First-principles data

## near-interface V_O, amorphous Al2O3 on 1L WSe2, 1.7 Å deep in a-Al2O3, measured from interface 1
r²SCAN+rVV10 results
remark: one site in one model; a metastable level in HSE06; a lower structure may be missing; the same calculation in HSE06 missed its lab check
transition level above valence band of monolayer WSe2 (+2/+1): 0.01 eV